DFT results

* CuMgF6 (P312): DFT-r2SCAN mean Bader basin volume (Cu) 6.3 Å³, mean Bader basin volume (Mg) 4.7 Å³, mean Bader basin volume (F) 12.7 Å³
* Ga1 La1 Ni1 Pd1 (P-3m1, trigonal): DFT-r2SCAN mean Bader basin volume (La) 22.6 Å³, mean Bader basin volume (Ni) 16.4 Å³, mean Bader basin volume (Pd) 21.6 Å³, mean Bader basin volume (Ga) 17.5 Å³
* Au1 Co1 Zr4 (P4/mmm, tetragonal): DFT-r2SCAN mean Bader basin volume (Zr) 18.6 Å³, mean Bader basin volume (Co) 19.8 Å³, mean Bader basin volume (Au) 25.2 Å³
* YAu (Pnma): DFT-r2SCAN mean Bader basin volume (Y) 16.2 Å³, mean Bader basin volume (Au) 31.4 Å³